With B2GP-PLYP-D3(BJ)//ωB97X-D3(BJ), we obtain for the gas-phase ion-pair formation e⁻ + YCl3(NMe3) → YCl2(NMe3)⁺ + Cl⁻ + e⁻ (remark: not checked against measurements) a thermochemical threshold at 0 K of 7.60 eV.
With CCSD(T)//ωB97X-D3(BJ), we obtain for the isopropyl-cation channel of electron-impact ionization of gaseous Zr(iPr)Cl3, e⁻ + Zr(iPr)Cl3 → ZrCl3 + (CH3)2CH⁺ + 2 e⁻ (remark: not checked against measurements) a thermochemical threshold at 0 K of 10.16 eV.
Calculations on the gas-phase dissociative ionization e⁻ + Mo(CO)5(NMe3) → Mo(CO)5⁺ + NMe3 + 2 e⁻ with ωB97M-V//ωB97X-D3(BJ) (remark: not checked against measurements; far from the other functionals) yield a thermochemical threshold at 0 K of 9.15 eV.
Calculations on the gas-phase reaction e⁻ + Si(t-C4H9)F3 → SiF3⁻ + t-C4H9⁺ + e⁻ with CCSD(T)//ωB97X-D3(BJ) (remark: not checked against measurements) yield a thermochemical threshold at 0 K of 8.40 eV.
With CCSD(T)//ωB97X-D3(BJ), we obtain for the gas-phase dissociative electron attachment e⁻ + RuCpEt → RuEt + Cp⁻ (remark: not checked against measurements; some of this molecule's thresholds have a large triples correction; a species has a lower, rearranged form) a thermochemical threshold at 0 K of 2.79 eV.
Calculations on the gas-phase dissociative electron attachment e⁻ + TaCl3(OiPr)2 → TaCl3(OiPr) + OiPr⁻ with B2GP-PLYP-D3(BJ)//ωB97X-D3(BJ) (remark: not checked against measurements) yield a thermochemical threshold at 0 K of 2.79 eV.
Calculations on the dissociative (e,2e) reaction of gas-phase SnF4(OH2) leading to neutral SnF3(OH2) and the F⁺ ion with CCSD(T)//ωB97X-D3(BJ) (remark: not checked against measurements) yield a thermochemical threshold at 0 K of 22.20 eV.
Calculations on the gas-phase dissociative ionization e⁻ + SbH(iPr)2 → SbH(iPr) + iPr⁺ + 2 e⁻ with r2SCAN-D4//ωB97X-D3(BJ) (remark: not checked against measurements) yield a thermochemical threshold at 0 K of 9.34 eV.
Calculations on the gas-phase dissociative ionization e⁻ + CrCp(CO)2(NO) → CrCp(CO)(NO)⁺ + CO + 2 e⁻ with PBE0-D3(BJ)//ωB97X-D3(BJ) (remark: not checked against measurements; the double hybrid and the other functionals disagree; a ground state's spin is unsure) yield a thermochemical threshold at 0 K of 8.75 eV.
With ωB97M-V//ωB97X-D3(BJ), we obtain for the gas-phase dissociative ionization e⁻ + PtMe2(PMe3) → PtMe2⁺ + PMe3 + 2 e⁻ (remark: not checked against measurements) a thermochemical threshold at 0 K of 10.04 eV.
With ωB97M-V//ωB97X-D3(BJ), we obtain for the gas-phase dissociative ionization e⁻ + AsMe2(SiMe3) → AsMe(SiMe3) + CH3⁺ + 2 e⁻ (remark: not checked against measurements) a thermochemical threshold at 0 K of 12.41 eV.
With PBE0-D3(BJ)//ωB97X-D3(BJ), we obtain for the gas-phase dissociative electron attachment e⁻ + W(CO)5(NMe3) → W(CO)4(NMe3)⁻ + CO (remark: not checked against measurements) a thermochemical threshold at 0 K of 0.53 eV.